Computed values

At the r2SCAN level, LaMg2InGe (I4mm) shows an absolute value of eQV_zz/h at the magnesium nucleus of 2.42 MHz, a highest pure quadrupole resonance frequency of magnesium of 0.712 MHz, a Vzz at the In nucleus of 4.55 ×10²¹ V/m², a quadrupole asymmetry parameter for indium of 0.00, an absolute value of eQV_zz/h at the indium nucleus of 84.9 MHz and a highest pure quadrupole resonance frequency of indium of 14.2 MHz. According to r2SCAN, Sc₂HfRh₃ (Cmmm, orthorhombic) has an absolute value of eQV_zz/h at the hafnium nucleus of 228 MHz and a highest pure quadrupole resonance frequency of hafnium of 48.8 MHz. According to r2SCAN, ScNb₂Ge₂ (P4/mbm, tetragonal) has an absolute value of eQV_zz/h at the niobium nucleus of 7.14 MHz, a highest pure quadrupole resonance frequency of niobium of 1.19 MHz, a Vzz at the Ge nucleus of 5.57 ×10²¹ V/m², a quadrupole asymmetry parameter for germanium of 0.26, an absolute value of eQV_zz/h at the germanium nucleus of 26.4 MHz and a highest pure quadrupole resonance frequency of germanium of 4.37 MHz. According to r2SCAN, Sc₆NiGe₂ (P6̄2m, hexagonal) has an absolute value of eQV_zz/h at the germanium nucleus of 19.1 MHz and a highest pure quadrupole resonance frequency of germanium of 3.18 MHz.